Computed values

Crystal & Space group & System & Functional & Remark & Result \\
\hline
bixbyite In2O3 & Ia-3 & interstitial Cl & G₀W₀@r2SCAN + r2SCAN relaxation energies & a lower state may be missing; an unsure finite-size correction; the host's gap may be too narrow; a doubtful quasiparticle; not converged with the cell's size; not checked against measurements & (+3/+1) defect level above the top of the valence band 0.31 eV \\
4H-CSi & #186 & O–O defect pair ($\mathrm{O_{i}}$–$\mathrm{O_{i}}$), 4H polytype, charge -1, spin 1/2, about C1 symmetry, nucleus: C with 4 Si at 1.84 to 2.00 Å and 1 O at 2.10 Å, with the most spin & r2SCAN on HSE06 geometries & this charge is never the stable one & atomic spin population (Voronoi partitioning) 0.359 electrons \\
InGaZnO$_{4}$ (amorphous, quench rate = 270 K/ps) & - & Ga atom (bonded to 4 O at 1.81 to 1.90 Å), quenched, defect-free, sample ID 1 & r2SCAN meta-GGA & such values missed their lab check; a learned potential made the glass & quadrupole interaction constant C_Q of the ⁷¹Ga nucleus 18.3 MHz; quadrupole asymmetry parameter η 0.64 \\
hydrogen-terminated silicon (100) 2×1 surface with one hydrogen atom on every dimer atom & - & ordered monolayer of the alkene C20H40 (Si-H* + R-CH=CH2 → Si-CH2CH2R*, R = octadecyl), areal density 3.38 nm⁻², 2-molecule supercell & BEEF-vdW on rev-vdW-DF2 geometries & not checked against measurements & energy of reaction per attached molecule starting from the unfunctionalised substrate and the gas (negative if downhill) -2.11 eV \\